Simulation summary

Q: What does HSE06 give for interstitial W in GaAl3P4 (P-43m) (an ordered alloy) (remark: a lower state may be missing; this method missed its lab check on levels)?
A: The emission width at 300 K (hole capture at charge 0) is 0.23 eV.

Task: estimate the DD-RSH-CAM result for a Ni-on-Sc substitution (NiSc) in bixbyite scandium oxide (lattice site of multiplicity 8 and Wyckoff letter a, bonded to 6 O, bond lengths averaging 2.12 Å) (remark: this method missed its lab check on levels).
Answer: emission width at 300 K (electron capture at charge 0) 0.73 eV

Task: estimate the HSE06 result for interstitial B in InAl3P4 (P-43m) (an ordered alloy) (remark: a lower state may be missing; a charge may not be stable; this method missed its lab check on levels).
Answer: emission width at 300 K (hole capture at charge 0) 0.24 eV